First-principles data

Ca2HfZrSb4 (P2/m) | DFT-r2SCAN | a-axis lattice constant: 7.311 Å | b: 4.216 Å | c: 7.698 Å | ρ_calc: 6.174 g/cm3 | mean nearest-neighbor separation: 2.990 Å | conventional-cell β: 108.4 °
BaCaCd2Ag2 (P-3m1, trigonal) | DFT-PBEsol | (ρλ)_c: 27.07 10⁻¹⁶ Ω m² | Poisson's ratio (Hill): 0.326 | isotropic aggregate VP: 3.033 km s⁻¹ | polycrystalline transverse sound velocity: 1.540 km s⁻¹ | Debye temperature derived from elastic moduli: 171.7 K